hexagonal 2H-MoSe₂ (P63/mmc) with Mo sites 4.17% occupied by Ti (6.7×10²⁰ dopants/cm³), layered crystal in bulk form, neutral dopant superlattice, r2SCAN+rVV10 cell parameters of the undoped host, SOC excluded
functional: HSE06 on r²SCAN+rVV10 geometries
remark: not checked against measurements; its carriers are neither clearly free nor bound
CBM shift upon doping, with host-core alignment: 0.055 eV
band-unfolding weight of the CBM state: 97 %
projection of the CBM state onto Ti: 0.4 %

hexagonal 2H-WS₂ (P63/mmc) with S sites 2.08% occupied by C (7.7×10²⁰ dopants/cm³), layered crystal in bulk form, neutral dopant superlattice, r2SCAN+rVV10 cell parameters of the undoped host, SOC excluded
functional: TASK on r²SCAN+rVV10 geometries
remark: not checked against measurements
CBM shift upon doping, with host-core alignment: 0.072 eV
band-unfolding weight of the CBM state: 91 %
projection of the CBM state onto C: 0.4 %

hexagonal 2H-WS₂ (P63/mmc) with S sites 2.08% occupied by Si (7.7×10²⁰ dopants/cm³), layered crystal in bulk form, neutral dopant superlattice, r2SCAN+rVV10 cell parameters of the undoped host, SOC excluded
functional: HSE06 on r²SCAN+rVV10 geometries
remark: not checked against measurements
CBM shift upon doping, with host-core alignment: 0.017 eV
band-unfolding weight of the CBM state: 96 %
projection of the CBM state onto Si: 0.2 %